Relaxed structures from a DFT study of the etch step *OH + *OH → *O + H2O(g) (H2O forming from OH and a neighbouring OH; once the site has reacted with 2 HCl) on bare rutile TiO2(110)

They can include metastable forms and reference structures, such as a clean host or a free molecule. Learned potentials proposed many of the starting structures, and made any amorphous part.

A slab (Cl2H14O78Ti36), relaxed in r2SCAN+rVV10 with the first 54 atoms held:
130
Lattice="10.9719 0 0 3.3121 10.4601 0 0 0 25" pbc="T T F"
H 0.693 0.504 6
H 3.074 2.247 6
H 5.455 3.991 6
H 7.835 5.734 6
H 10.216 7.477 6
H 12.597 9.221 6
H 6.201 1.511 6.433
O 2.484 1.582 6.391
O 4.865 3.325 6.391
H 8.581 3.255 6.433
H 10.962 4.998 6.433
O 7.245 5.068 6.391
H 2.371 6.741 6.433
O 9.626 6.812 6.391
H 4.751 8.485 6.433
O 12.007 8.555 6.391
H 7.132 10.228 6.433
O 3.415 10.299 6.391
O 6.676 0.872 7.001
O 9.057 2.615 7.001
O 11.438 4.358 7.001
O 2.846 6.102 7.001
O 5.227 7.845 7.001
O 7.608 9.588 7.001
Ti 0 0 8.27
Ti 5.486 0 8.27
O 9.032 0.152 8.27
O 4.321 1.591 8.27
Ti 2.381 1.743 8.27
Ti 7.867 1.743 8.27
O 11.413 1.895 8.27
O 6.701 3.335 8.27
Ti 4.761 3.487 8.27
Ti 10.247 3.487 8.27
O 2.821 3.639 8.27
O 9.082 5.078 8.27
Ti 1.656 5.23 8.27
Ti 7.142 5.23 8.27
O 5.202 5.382 8.27
O 11.463 6.821 8.27
Ti 4.037 6.973 8.27
Ti 9.523 6.973 8.27
O 7.583 7.125 8.27
O 2.871 8.565 8.27
Ti 6.417 8.717 8.27
Ti 11.903 8.717 8.27
O 9.963 8.869 8.27
O 5.252 10.308 8.27
O 6.676 0.872 9.538
O 9.057 2.615 9.538
O 11.438 4.358 9.538
O 2.846 6.102 9.538
O 5.227 7.845 9.538
O 7.608 9.588 9.538
O 2.404 1.725 10.289
O 4.802 3.484 10.288
O 7.183 5.233 10.317
O 9.524 6.948 10.318
O 11.91 8.689 10.288
O 3.339 10.443 10.289
Ti 3.641 2.617 11.417
Ti 13.087 9.537 11.417
O 8.644 0.701 11.516
Ti 1.21 0.863 11.461
O 4.75 1.029 11.547
O 11.025 2.434 11.505
O 2.425 4.181 11.516
Ti 6.055 4.415 11.504
O 4.803 5.935 11.541
Ti 10.644 7.778 11.504
O 3.289 7.994 11.547
O 9.567 9.424 11.541
Ti 6.698 0.853 11.625
Ti 9.071 2.598 11.582
O 7.14 2.76 11.557
Ti 11.466 4.353 11.582
O 9.516 4.496 11.57
Ti 2.873 6.084 11.625
O 11.889 6.238 11.557
O 7.181 7.686 11.574
O 5.673 9.745 11.553
Ti 8.355 6.089 11.695
Ti 5.248 7.838 11.666
Ti 7.621 9.573 11.665
O 0.015 0 12.827
O 2.39 1.739 12.827
O 4.747 3.472 12.807
O 11.936 8.735 12.808
O 7.14 5.213 12.865
O 9.554 6.981 12.865
O 6.712 0.845 13.513
O 9.129 2.567 13.514
O 11.473 4.284 13.513
O 2.872 6.067 13.513
O 5.227 7.848 13.532
O 7.616 9.598 13.532
Ti 0.007 0.003 14.615
Ti 2.39 1.745 14.615
Ti 4.797 3.466 14.588
Ti 11.926 8.687 14.588
Ti 10.26 3.483 14.704
O 6.675 3.294 14.807
O 9.103 5.062 14.832
O 11.522 6.843 14.808
O 9.083 0.123 14.946
O 4.295 1.609 14.937
Ti 7.793 1.639 14.916
O 11.439 1.873 14.947
O 2.846 3.591 14.947
Ti 1.794 5.275 14.917
O 5.208 5.317 14.884
O 7.63 7.075 14.908
O 2.876 8.603 14.936
O 10.037 8.853 14.884
Ti 7.146 5.213 14.978
Ti 4.096 6.998 14.984
Ti 9.556 6.972 14.979
Ti 6.43 8.715 14.992
O 5.234 10.346 14.964
Ti 8.771 10.42 14.984
O 6.68 0.869 16.055
O 9.044 2.651 16.094
O 11.42 4.39 16.094
O 2.861 6.106 16.055
O 5.264 7.82 16.072
O 7.633 9.556 16.073
H 8.621 3.226 16.756
H 11 4.967 16.757
Cl 7.124 4.952 17.241
Cl 9.805 6.916 17.242

A slab (Cl2H14O78Ti36), relaxed in r2SCAN+rVV10 with the first 54 atoms held:
130
Lattice="10.9719 0 0 3.3121 10.4601 0 0 0 25" pbc="T T F"
H 0.693 0.504 6
H 3.074 2.247 6
H 5.455 3.991 6
H 7.835 5.734 6
H 10.216 7.477 6
H 12.597 9.221 6
H 6.201 1.511 6.433
O 2.484 1.582 6.391
O 4.865 3.325 6.391
H 8.581 3.255 6.433
H 10.962 4.998 6.433
O 7.245 5.068 6.391
H 2.371 6.741 6.433
O 9.626 6.812 6.391
H 4.751 8.485 6.433
O 12.007 8.555 6.391
H 7.132 10.228 6.433
O 3.415 10.299 6.391
O 6.676 0.872 7.001
O 9.057 2.615 7.001
O 11.438 4.358 7.001
O 2.846 6.102 7.001
O 5.227 7.845 7.001
O 7.608 9.588 7.001
Ti 0 0 8.27
Ti 5.486 0 8.27
O 9.032 0.152 8.27
O 4.321 1.591 8.27
Ti 2.381 1.743 8.27
Ti 7.867 1.743 8.27
O 11.413 1.895 8.27
O 6.701 3.335 8.27
Ti 4.761 3.487 8.27
Ti 10.247 3.487 8.27
O 2.821 3.639 8.27
O 9.082 5.078 8.27
Ti 1.656 5.23 8.27
Ti 7.142 5.23 8.27
O 5.202 5.382 8.27
O 11.463 6.821 8.27
Ti 4.037 6.973 8.27
Ti 9.523 6.973 8.27
O 7.583 7.125 8.27
O 2.871 8.565 8.27
Ti 6.417 8.717 8.27
Ti 11.903 8.717 8.27
O 9.963 8.869 8.27
O 5.252 10.308 8.27
O 6.676 0.872 9.538
O 9.057 2.615 9.538
O 11.438 4.358 9.538
O 2.846 6.102 9.538
O 5.227 7.845 9.538
O 7.608 9.588 9.538
O 2.402 1.729 10.303
O 4.782 3.476 10.303
O 7.162 5.223 10.304
O 9.529 6.956 10.296
O 11.924 8.705 10.281
O 3.347 10.455 10.296
Ti 10.693 7.826 11.407
Ti 13.158 9.585 11.406
O 8.643 0.702 11.52
O 11.017 2.448 11.53
Ti 3.575 2.589 11.494
O 2.419 4.195 11.539
Ti 5.991 4.363 11.5
O 9.508 4.507 11.543
O 4.795 5.93 11.546
O 11.881 6.253 11.533
O 3.292 7.996 11.544
O 9.574 9.419 11.532
Ti 1.283 0.915 11.592
Ti 6.685 0.866 11.629
O 4.758 1.025 11.559
Ti 9.083 2.574 11.577
O 7.133 2.759 11.552
Ti 11.445 4.375 11.577
Ti 8.283 6.036 11.589
Ti 2.871 6.085 11.629
O 7.187 7.681 11.556
O 5.677 9.735 11.569
Ti 5.246 7.842 11.664
Ti 7.624 9.569 11.664
O 2.398 1.74 12.847
O 4.775 3.482 12.814
O 7.155 5.22 12.847
O 9.554 6.982 12.823
O 11.918 8.711 12.826
O 3.309 10.443 12.823
O 6.72 0.84 13.522
O 9.101 2.579 13.508
O 11.432 4.366 13.508
O 2.84 6.104 13.521
O 5.228 7.829 13.53
O 7.645 9.576 13.53
Ti 0.013 0.015 14.613
Ti 4.779 3.478 14.593
Ti 9.543 6.942 14.612
Ti 11.923 8.705 14.597
Ti 10.265 3.475 14.679
O 9.133 5.088 14.845
O 9.067 0.115 14.947
O 4.329 1.619 14.901
Ti 7.787 1.651 14.925
O 11.396 1.863 14.851
O 6.69 3.321 14.856
O 2.868 3.63 14.862
Ti 1.772 5.299 14.926
O 5.23 5.331 14.906
O 11.463 6.834 14.94
O 7.652 7.095 14.908
O 5.217 10.316 14.902
Ti 2.424 1.735 14.995
Ti 7.139 5.216 14.994
Ti 4.083 7.016 14.989
O 2.858 8.595 14.952
Ti 6.435 8.707 14.983
O 10.013 8.814 14.96
Ti 8.789 10.395 14.989
O 6.679 0.87 16.061
O 9.065 2.652 16.087
O 11.463 4.3 16.088
O 2.878 6.083 16.061
O 5.262 7.83 16.07
O 7.606 9.584 16.07
H 8.679 3.24 16.759
H 11.848 3.711 16.759
Cl 2.277 1.856 17.265
Cl 7.284 5.088 17.264

A slab (Cl2H12O77Ti36), relaxed in r2SCAN+rVV10 with the first 54 atoms held:
127
Lattice="10.9719 0 0 3.3121 10.4601 0 0 0 25" pbc="T T F"
H 0.693 0.504 6
H 3.074 2.247 6
H 5.455 3.991 6
H 7.835 5.734 6
H 10.216 7.477 6
H 12.597 9.221 6
H 6.201 1.511 6.433
O 2.484 1.582 6.391
O 4.865 3.325 6.391
H 8.581 3.255 6.433
H 10.962 4.998 6.433
O 7.245 5.068 6.391
H 2.371 6.741 6.433
O 9.626 6.812 6.391
H 4.751 8.485 6.433
O 12.007 8.555 6.391
H 7.132 10.228 6.433
O 3.415 10.299 6.391
O 6.676 0.872 7.001
O 9.057 2.615 7.001
O 11.438 4.358 7.001
O 2.846 6.102 7.001
O 5.227 7.845 7.001
O 7.608 9.588 7.001
Ti 0 0 8.27
Ti 5.486 0 8.27
O 9.032 0.152 8.27
O 4.321 1.591 8.27
Ti 2.381 1.743 8.27
Ti 7.867 1.743 8.27
O 11.413 1.895 8.27
O 6.701 3.335 8.27
Ti 4.761 3.487 8.27
Ti 10.247 3.487 8.27
O 2.821 3.639 8.27
O 9.082 5.078 8.27
Ti 1.656 5.23 8.27
Ti 7.142 5.23 8.27
O 5.202 5.382 8.27
O 11.463 6.821 8.27
Ti 4.037 6.973 8.27
Ti 9.523 6.973 8.27
O 7.583 7.125 8.27
O 2.871 8.565 8.27
Ti 6.417 8.717 8.27
Ti 11.903 8.717 8.27
O 9.963 8.869 8.27
O 5.252 10.308 8.27
O 6.676 0.872 9.538
O 9.057 2.615 9.538
O 11.438 4.358 9.538
O 2.846 6.102 9.538
O 5.227 7.845 9.538
O 7.608 9.588 9.538
O 0.024 0 10.298
O 2.394 1.735 10.303
O 4.789 3.471 10.303
O 7.169 5.213 10.305
O 9.539 6.95 10.297
O 11.921 8.713 10.285
Ti 10.685 7.828 11.41
Ti 13.156 9.593 11.412
Ti 6.657 0.879 11.483
O 4.759 1.021 11.544
Ti 3.546 2.613 11.511
O 2.424 4.201 11.524
Ti 5.975 4.378 11.501
Ti 11.44 4.379 11.483
O 11.882 6.251 11.535
O 9.571 9.421 11.518
O 8.636 0.708 11.554
Ti 1.303 0.907 11.611
O 11.006 2.457 11.566
O 7.132 2.746 11.578
O 9.52 4.499 11.586
O 4.795 5.931 11.554
Ti 8.258 6.041 11.615
O 7.191 7.682 11.561
O 3.293 8 11.56
O 5.679 9.736 11.576
Ti 9.087 2.576 11.692
Ti 2.859 6.099 11.704
Ti 5.242 7.838 11.675
Ti 7.625 9.571 11.707
O 2.398 1.751 12.837
O 4.775 3.475 12.827
O 7.152 5.216 12.838
O 9.554 6.977 12.835
O 11.914 8.711 12.836
O 3.31 10.455 12.831
O 6.635 0.772 13.481
O 11.552 4.398 13.475
O 5.239 7.83 13.536
O 9.081 2.582 13.619
O 2.859 6.104 13.552
O 7.639 9.567 13.552
Ti 0.014 0.02 14.622
Ti 4.779 3.477 14.609
Ti 10.482 3.611 14.644
Ti 9.535 6.946 14.628
Ti 11.925 8.699 14.609
Ti 7.687 1.568 14.659
O 9.057 0.151 14.945
O 4.324 1.605 14.93
O 11.376 1.868 14.929
O 6.735 3.294 14.877
O 2.9 3.62 14.927
O 9.128 5.046 14.873
O 5.244 5.308 14.928
O 7.659 7.074 14.929
O 5.214 10.322 14.916
Ti 1.745 5.27 15.049
O 11.473 6.853 14.954
Ti 4.073 6.982 15.011
O 2.854 8.611 14.963
Ti 6.414 8.683 15.001
O 9.997 8.798 14.969
Ti 2.429 1.731 15.143
Ti 7.176 5.174 15.093
Ti 8.758 10.379 15.053
O 6.712 0.869 16.001
O 11.444 4.324 15.989
O 2.902 6.113 16.119
O 5.257 7.821 16.086
O 7.582 9.556 16.114
Cl 2.368 1.74 17.35
Cl 7.245 5.109 17.315

A slab (Cl2H12O77Ti36), relaxed in r2SCAN+rVV10 with the first 54 atoms held:
127
Lattice="10.9719 0 0 3.3121 10.4601 0 0 0 25" pbc="T T F"
H 0.693 0.504 6
H 3.074 2.247 6
H 5.455 3.991 6
H 7.835 5.734 6
H 10.216 7.477 6
H 12.597 9.221 6
H 6.201 1.511 6.433
O 2.484 1.582 6.391
O 4.865 3.325 6.391
H 8.581 3.255 6.433
H 10.962 4.998 6.433
O 7.245 5.068 6.391
H 2.371 6.741 6.433
O 9.626 6.812 6.391
H 4.751 8.485 6.433
O 12.007 8.555 6.391
H 7.132 10.228 6.433
O 3.415 10.299 6.391
O 6.676 0.872 7.001
O 9.057 2.615 7.001
O 11.438 4.358 7.001
O 2.846 6.102 7.001
O 5.227 7.845 7.001
O 7.608 9.588 7.001
Ti 0 0 8.27
Ti 5.486 0 8.27
O 9.032 0.152 8.27
O 4.321 1.591 8.27
Ti 2.381 1.743 8.27
Ti 7.867 1.743 8.27
O 11.413 1.895 8.27
O 6.701 3.335 8.27
Ti 4.761 3.487 8.27
Ti 10.247 3.487 8.27
O 2.821 3.639 8.27
O 9.082 5.078 8.27
Ti 1.656 5.23 8.27
Ti 7.142 5.23 8.27
O 5.202 5.382 8.27
O 11.463 6.821 8.27
Ti 4.037 6.973 8.27
Ti 9.523 6.973 8.27
O 7.583 7.125 8.27
O 2.871 8.565 8.27
Ti 6.417 8.717 8.27
Ti 11.903 8.717 8.27
O 9.963 8.869 8.27
O 5.252 10.308 8.27
O 6.676 0.872 9.538
O 9.057 2.615 9.538
O 11.438 4.358 9.538
O 2.846 6.102 9.538
O 5.227 7.845 9.538
O 7.608 9.588 9.538
O 2.401 1.734 10.294
O 4.779 3.478 10.304
O 7.163 5.216 10.293
O 9.559 6.972 10.298
O 11.925 8.704 10.313
O 3.317 10.44 10.297
Ti 1.18 0.821 11.413
Ti 8.393 6.117 11.414
O 11.016 2.443 11.546
Ti 3.589 2.587 11.468
O 7.127 2.777 11.549
O 2.43 4.183 11.55
Ti 5.987 4.346 11.468
O 4.807 5.922 11.536
O 7.193 7.673 11.54
O 8.641 0.715 11.552
O 4.739 1.032 11.554
Ti 9.085 2.594 11.58
O 9.508 4.512 11.559
Ti 2.865 6.082 11.578
O 11.891 6.243 11.574
Ti 10.79 7.885 11.576
O 3.299 7.987 11.562
O 9.564 9.421 11.558
Ti 13.058 9.523 11.58
O 5.67 9.74 11.552
Ti 6.692 0.861 11.678
Ti 11.453 4.349 11.725
Ti 5.247 7.828 11.675
Ti 7.624 9.57 11.67
O 0.03 0.001 12.825
O 2.393 1.741 12.831
O 4.781 3.478 12.838
O 7.15 5.229 12.83
O 9.524 6.955 12.826
O 11.919 8.713 12.842
O 6.678 0.875 13.525
O 9.072 2.611 13.518
O 2.882 6.075 13.514
O 5.261 7.826 13.527
O 7.614 9.582 13.528
O 11.459 4.333 13.578
Ti 2.373 1.753 14.618
Ti 4.783 3.468 14.634
Ti 7.157 5.235 14.618
Ti 9.565 6.951 14.617
Ti 3.323 10.434 14.618
O 9.084 0.121 14.911
O 11.442 1.866 14.93
O 6.682 3.357 14.949
Ti 10.127 3.379 14.877
O 2.858 3.612 14.934
O 9.076 5.082 14.921
Ti 1.808 5.32 14.859
O 11.456 6.81 14.884
O 2.897 8.604 14.904
O 9.98 8.8 14.916
O 5.241 10.353 14.948
O 4.297 1.628 14.957
Ti 7.823 1.694 14.996
O 5.254 5.336 14.957
Ti 4.115 7.003 14.997
O 7.637 7.069 14.954
Ti 6.452 8.722 15.006
Ti 8.791 10.435 14.997
Ti 11.915 8.716 15.136
O 9.042 2.582 16.046
O 2.882 6.125 16.035
O 6.677 0.833 16.075
O 5.264 7.853 16.084
O 7.625 9.58 16.083
Cl 11.451 4.361 16.692
Cl 11.924 8.673 17.341

A slab (Cl2H12O77Ti36), relaxed in r2SCAN+rVV10 with the first 54 atoms held:
127
Lattice="10.9719 0 0 3.3121 10.4601 0 0 0 25" pbc="T T F"
H 0.693 0.504 6
H 3.074 2.247 6
H 5.455 3.991 6
H 7.835 5.734 6
H 10.216 7.477 6
H 12.597 9.221 6
H 6.201 1.511 6.433
O 2.484 1.582 6.391
O 4.865 3.325 6.391
H 8.581 3.255 6.433
H 10.962 4.998 6.433
O 7.245 5.068 6.391
H 2.371 6.741 6.433
O 9.626 6.812 6.391
H 4.751 8.485 6.433
O 12.007 8.555 6.391
H 7.132 10.228 6.433
O 3.415 10.299 6.391
O 6.676 0.872 7.001
O 9.057 2.615 7.001
O 11.438 4.358 7.001
O 2.846 6.102 7.001
O 5.227 7.845 7.001
O 7.608 9.588 7.001
Ti 0 0 8.27
Ti 5.486 0 8.27
O 9.032 0.152 8.27
O 4.321 1.591 8.27
Ti 2.381 1.743 8.27
Ti 7.867 1.743 8.27
O 11.413 1.895 8.27
O 6.701 3.335 8.27
Ti 4.761 3.487 8.27
Ti 10.247 3.487 8.27
O 2.821 3.639 8.27
O 9.082 5.078 8.27
Ti 1.656 5.23 8.27
Ti 7.142 5.23 8.27
O 5.202 5.382 8.27
O 11.463 6.821 8.27
Ti 4.037 6.973 8.27
Ti 9.523 6.973 8.27
O 7.583 7.125 8.27
O 2.871 8.565 8.27
Ti 6.417 8.717 8.27
Ti 11.903 8.717 8.27
O 9.963 8.869 8.27
O 5.252 10.308 8.27
O 6.676 0.872 9.538
O 9.057 2.615 9.538
O 11.438 4.358 9.538
O 2.846 6.102 9.538
O 5.227 7.845 9.538
O 7.608 9.588 9.538
O 2.397 1.737 10.304
O 4.778 3.481 10.292
O 7.176 5.231 10.297
O 9.542 6.964 10.313
O 11.908 8.696 10.297
O 3.329 10.454 10.292
Ti 6.01 4.377 11.414
Ti 13.077 9.547 11.414
O 8.64 0.704 11.54
Ti 1.207 0.848 11.466
O 4.739 1.036 11.549
Ti 3.606 2.604 11.466
O 7.133 2.776 11.542
O 4.805 5.929 11.54
O 3.285 7.993 11.541
O 5.666 9.749 11.55
O 11.02 2.441 11.554
Ti 9.072 2.606 11.579
O 2.43 4.185 11.554
O 9.508 4.501 11.571
Ti 2.856 6.094 11.579
Ti 8.413 6.139 11.578
O 11.895 6.248 11.572
O 7.179 7.678 11.56
Ti 10.664 7.797 11.578
O 9.569 9.429 11.56
Ti 6.694 0.862 11.674
Ti 11.456 4.345 11.733
Ti 5.245 7.829 11.674
Ti 7.621 9.579 11.671
O 2.394 1.74 12.836
O 4.784 3.477 12.827
O 7.144 5.211 12.827
O 9.539 6.966 12.842
O 11.936 8.719 12.827
O 3.327 10.446 12.827
O 6.684 0.881 13.526
O 9.071 2.599 13.519
O 2.869 6.091 13.519
O 5.228 7.848 13.526
O 7.606 9.603 13.523
O 11.459 4.341 13.584
Ti 2.372 1.768 14.63
Ti 4.789 3.477 14.615
Ti 7.165 5.234 14.619
Ti 11.908 8.704 14.619
Ti 3.323 10.441 14.615
O 9.068 0.1 14.941
O 11.435 1.862 14.918
O 6.682 3.359 14.945
Ti 10.119 3.388 14.869
O 2.86 3.617 14.918
O 9.069 5.078 14.923
Ti 1.802 5.33 14.87
O 5.254 5.342 14.942
O 11.479 6.842 14.923
O 7.598 7.074 14.894
O 2.868 8.6 14.944
O 10.021 8.848 14.894
O 4.29 1.632 14.957
Ti 7.825 1.692 15.005
Ti 4.113 7.006 15.005
Ti 6.44 8.738 14.993
O 5.235 10.359 14.957
Ti 8.787 10.452 14.993
Ti 9.528 6.98 15.138
O 9.044 2.586 16.046
O 2.891 6.114 16.046
O 6.665 0.848 16.083
O 5.266 7.858 16.083
O 7.629 9.573 16.069
Cl 11.489 4.301 16.683
Cl 9.476 7.049 17.344

A slab (Cl2H12O77Ti36), relaxed in r2SCAN+rVV10 with the first 54 atoms held:
127
Lattice="10.9719 0 0 3.3121 10.4601 0 0 0 25" pbc="T T F"
H 0.693 0.504 6
H 3.074 2.247 6
H 5.455 3.991 6
H 7.835 5.734 6
H 10.216 7.477 6
H 12.597 9.221 6
H 6.201 1.511 6.433
O 2.484 1.582 6.391
O 4.865 3.325 6.391
H 8.581 3.255 6.433
H 10.962 4.998 6.433
O 7.245 5.068 6.391
H 2.371 6.741 6.433
O 9.626 6.812 6.391
H 4.751 8.485 6.433
O 12.007 8.555 6.391
H 7.132 10.228 6.433
O 3.415 10.299 6.391
O 6.676 0.872 7.001
O 9.057 2.615 7.001
O 11.438 4.358 7.001
O 2.846 6.102 7.001
O 5.227 7.845 7.001
O 7.608 9.588 7.001
Ti 0 0 8.27
Ti 5.486 0 8.27
O 9.032 0.152 8.27
O 4.321 1.591 8.27
Ti 2.381 1.743 8.27
Ti 7.867 1.743 8.27
O 11.413 1.895 8.27
O 6.701 3.335 8.27
Ti 4.761 3.487 8.27
Ti 10.247 3.487 8.27
O 2.821 3.639 8.27
O 9.082 5.078 8.27
Ti 1.656 5.23 8.27
Ti 7.142 5.23 8.27
O 5.202 5.382 8.27
O 11.463 6.821 8.27
Ti 4.037 6.973 8.27
Ti 9.523 6.973 8.27
O 7.583 7.125 8.27
O 2.871 8.565 8.27
Ti 6.417 8.717 8.27
Ti 11.903 8.717 8.27
O 9.963 8.869 8.27
O 5.252 10.308 8.27
O 6.676 0.872 9.538
O 9.057 2.615 9.538
O 11.438 4.358 9.538
O 2.846 6.102 9.538
O 5.227 7.845 9.538
O 7.608 9.588 9.538
O 0.025 0.003 10.297
O 2.395 1.74 10.305
O 4.774 3.481 10.303
O 7.17 5.217 10.303
O 9.539 6.953 10.298
O 11.927 8.698 10.285
Ti 10.69 7.824 11.412
Ti 13.164 9.584 11.411
O 8.642 0.704 11.521
Ti 3.588 2.576 11.501
Ti 9.085 2.569 11.483
O 7.129 2.754 11.537
Ti 6.014 4.343 11.512
O 4.794 5.934 11.53
Ti 2.893 6.073 11.483
O 3.295 7.995 11.531
O 9.572 9.415 11.547
Ti 1.303 0.913 11.614
O 4.758 1.025 11.566
O 11.004 2.456 11.572
O 2.421 4.21 11.565
O 9.518 4.499 11.579
Ti 8.261 6.045 11.61
O 11.889 6.248 11.566
O 7.186 7.68 11.564
O 5.674 9.734 11.573
Ti 6.693 0.854 11.704
Ti 11.436 4.377 11.692
Ti 5.242 7.84 11.706
Ti 7.624 9.571 11.675
O 2.401 1.745 12.839
O 4.777 3.489 12.826
O 7.155 5.21 12.838
O 9.555 6.969 12.831
O 11.922 8.711 12.836
O 3.309 10.447 12.835
O 8.982 2.546 13.474
O 2.926 6.172 13.48
O 7.634 9.576 13.535
O 6.702 0.841 13.551
O 11.451 4.364 13.618
O 5.233 7.839 13.551
Ti 0.021 0.006 14.628
Ti 10.048 3.338 14.644
Ti 4.778 3.477 14.609
Ti 9.543 6.933 14.622
Ti 11.915 8.714 14.609
Ti 1.871 5.381 14.659
O 4.315 1.643 14.92
O 11.402 1.906 14.879
O 6.658 3.33 14.918
O 2.824 3.657 14.882
O 9.155 5.083 14.922
O 5.235 5.346 14.935
O 11.474 6.8 14.939
O 7.656 7.089 14.92
O 5.211 10.336 14.922
O 9.058 0.098 14.96
Ti 7.813 1.68 15.048
O 2.874 8.613 14.962
Ti 6.455 8.728 15
O 10.017 8.8 14.968
Ti 8.796 10.43 15.011
Ti 2.383 1.775 15.089
Ti 7.131 5.22 15.139
Ti 4.112 7.032 15.052
O 9.084 2.63 15.988
O 2.843 6.084 16
O 6.654 0.841 16.119
O 5.286 7.857 16.113
O 7.611 9.592 16.085
Cl 2.321 1.832 17.312
Cl 7.197 5.203 17.345
